Simulation summary

N2H4* on CH2CHCH2-precovered Ir(211), 1.8 CH2CHCH2 nm⁻², 1.09 nm² cell by RPBE//rev-vdW-DF2 (remark: the same calculation in rev-vdW-DF2 missed its lab check on clean surfaces) → adsorption energy (negative if bound) -0.60 eV, change in adsorption energy from the clean surface (positive if weaker) 0.63 eV
one excess Ag atom in hydrogenated a-SiCN at 21 at.% H, charge +1, Fermi level at mid-gap, mean over cells' lowest sites by r2SCAN (remark: not checked against measurements; the glass is a bond-switching model; the guest binds to a flaw of the glass in some cells; the glass settled further in some cells) → solution energy (against bulk Ag) 1.64 eV, solution energy (against a free Ag atom) -1.24 eV
zinc substituted for titanium at the (131) twin boundary in C54-structured TiSi2, substituting for Ti 1.0 Å from the boundary plane, one solute atom per 0.73 nm², with a the shortest axis and c the longest by r2SCAN (remark: not checked against measurements) → segregation energy from a substitutional site in bulk TiSi2 (negative if bound) -0.56 eV
a-In-Zn-O (cation ratio In:Zn = 1:3), Zn atom (bonded to 4 O; to 3 O without the defect; 3.62 Å from the defect) at an O vacancy with one H 2.1 Å away (charge -1; as H on metal; the missing O was bonded to 2 In and 2 Zn; the metals nearest to the vacant site are Zn at 1.7 Å, In at 2.0 Å, Zn at 2.3 Å, In at 2.6 Å and Zn at 2.6 Å) by r2SCAN (remark: such values missed their lab check; a learned potential made the glass; it may ionize in a larger cell; metals trap two of the electrons, and in HSE06 such forms are almost never as stable as charge +1) → quadrupole coupling C_Q of ⁶⁷Zn 36.8 MHz, field-gradient asymmetry η 0.34
theta-Al2O3, pair made of an Al vacancy defect and a substitutional N impurity at the O site, charge +1, spin 1/2, on the Al site with 4 O at a mean 1.77 Å and the O site with 3 Al at a mean 1.83 Å, about C1 symmetry, nucleus: O with 1 N at 1.20 Å and 2 Al at 2.00 to 2.07 Å, 1.2 Å from the atom with the most spin by DD-PBE0 on HSE06 geometries (remark: the sign means little, as η is near 1) → quadrupole coupling eQVzz/h of ¹⁷O -5.70 MHz
cubic BN, pair made of a substitutional C impurity at the B site and a substitutional C impurity at the B site, charge +1, spin 1/2, about Cs symmetry, nucleus: B with 4 N at 1.55 to 1.57 Å, 2.35 Å from the atom with the most spin, mean of 2 alike by HSE06 (remark: in a test radical the isotropic part was over 25% off the all-electron value) → principal ¹¹B hyperfine value (smallest in size) 16.7 MHz, principal ¹¹B hyperfine value (middle in size) 18.3 MHz, principal ¹¹B hyperfine value (largest in size) 22.2 MHz, core-polarization part of the isotropic ¹¹B hyperfine coupling -0.80 MHz
adsorbate-free β-Si3N4(0001), etch step CHF3(g) → CHF (on 1 N) + 2 F (each on 1 Si), with the surface's Si-N parted, and Si-N and Si-N formed (CHF3 breaking its C-F bond), 1.50 nm² cell by r²SCAN+rVV10 (remark: not checked against measurements; the surface is metastable, as it has a lower form) → activation barrier (from the start of the path) 0.17 eV, transition-state energy (relative to the separated reactants) -0.78 eV, reverse barrier 4.82 eV
clean Si(111)-2×2 with adatoms, reaction GeH3CH3(g) → GeH2CH3* + H* (dissociative adsorption; GeH2CH3 goes to the Si rest atom and H to the Si adatom) at an adatom and the nearest rest atom (bare Si and bare Si), 1.54 nm² cell by HSE06-D3(BJ)//r²SCAN+rVV10 (remark: not checked against measurements) → adsorption energy before reaction (negative if bound) -0.48 eV, reaction energy (from the separated reactants to the product) -2.36 eV
uncovered W(110) surface, reaction MoO2Cl2 → MoOCl2* + O* (dissociative adsorption), 1.13 nm² cell by r²SCAN+rVV10 (remark: this method missed its lab check on barriers; a barrierless path may exist; a higher saddle may lie on the way; a lower path may exist; a structure isn't fully relaxed; the saddle covers only a later part of the step; the saddle covers only part of the step) → reverse barrier 0.14 eV
zincblende Ge0.5Si0.5, interstitial Cr, ordered model, charge +1, 5 unpaired electrons, no free-carrier scattering, 1e20 defects/cm³, 300 K, relaxation-time approximation by PBEsol (partly with r²SCAN force constants) + T-matrix and Boltzmann transport (remark: the same calculation in r2SCAN missed its lab check on dopants that give free carriers; leaves out scattering by the defect's spin or reorientation; the real, disordered material conducts heat much less well) → phonon frequency (below which 50% of the heat is carried) 1.4 THz, phonon mean free path (below which 50% of the heat is carried) 800 nm
amorphous oxide with a metal composition of In:Ga:Zn = 1:1:2, O atom (neighbours Zn at 1.86 Å (which has 3 O), Ga at 1.87 Å (4 O), Ga at 1.89 Å (4 O); 3.33 Å from the defect) at an O vacancy (charge +2; the missing O was bonded to 2 In and 1 Ga; nearest metals In at 2.3 Å, In at 2.3 Å, Ga at 3.2 Å, Ga at 3.3 Å and Ga at 3.3 Å), 1 eV broadening, energy scale calibrated to ZnO's measured peak by LAK with a full core hole on r²SCAN geometries (remark: not checked against measurements; a learned potential made the glass; includes a lasting rearrangement of the glass) → peak cross-section of the O K-edge absorption (1st of 4 peaks) 0.96 Mb, peak cross-section of the O K-edge absorption (2nd of 4 peaks) 0.96 Mb, peak cross-section of the O K-edge absorption (3rd of 4 peaks) 0.76 Mb, peak cross-section of the O K-edge absorption (4th of 4 peaks) 0.38 Mb
amorphous In-Zn oxide (In:Zn = 1:5), O atom (bonded to 5 Zn at 1.99 to 2.21 Å), defect-free, quenched sample 4 by r²SCAN with semicore states (remark: such values missed their lab check; a learned potential made the glass) → quadrupole coupling C_Q of ¹⁷O 1.71 MHz